Calculated properties

We ran DFT (PBEsol) on zirconium germanate (space group Cmmm, orthorhombic) (at 4 GPa) and found that its calculated energy band gap is 1.41 eV.
When wurtzite magnesium selenide (-3% biaxial strain in the (10-10) plane) is calculated with r2SCAN meta-GGA, the calculated energy band gap is 3.34 eV. When unstrained MgSe (zinc blende, F-43m) is measured, the band gap is 4.05 eV (300 K).